DFT results

clean (110) surface of GaAs, reaction N (adatom) + As (top layer) → N (top layer) + As (adatom) (incorporation of an adatom), 1.35 nm² slab cell
functional: r2SCAN+rVV10
mean length of the N atom's bonds to the host (as an adatom): 1.82 Å